Calculated properties

We ran rev-vdW-DF2 on TiPtS4 (space group P2/m) (remark: doubtful: the gap is so narrow that the bands may be inverted) and found that its directional harmonic mean hole mass ⟨1/m$_h$*⟩⁻¹ is 0.405 m_0. When perovskite KTaO$_3$ (-3% biaxial strain parallel to (001)) is calculated with r²SCAN (remark: doubtful), the directional harmonic mean hole mass ⟨1/m$_h$*⟩⁻¹ is 1.423 m_0. We ran GLLB-SC on vacancy-ordered double perovskite Rb$_2$PtBr$_6$ (with the lattice vectors of K$_2$PtBr$_6$) (remark: doubtful) and found that its directional harmonic mean hole mass ⟨1/m$_h$*⟩⁻¹ is 1.348 m_0. When SnGeS$_2$ (space group P1) is calculated with r²SCAN+rVV10, the directional harmonic mean hole mass ⟨1/m$_h$*⟩⁻¹ is 0.399 m_0.